According to DFT (r2SCAN), orthorhombic FeN3Ra (Cmcm) has an avg. spin mag. moment per Fe (own + induced) of 2.33 μB.

At the DFT (r2SCAN) level, hexagonal Rh2Te (P-62m) shows a total DOS at the Fermi energy calculated with SOC of 0.39 per eV per atom.